DFT results

HgSn2ZnTe4 (space group C2/m) / PET-MAD-S 1.6 (machine-learned potential) / energy of formation -0.22 eV per atom
CrB-type YSi (space group Cmcm) / DFT-LDA / density of states within about 0.2 eV of the Fermi level 0.533 states/eV per atom / mean Fermi velocity 4.289 10⁵ m/s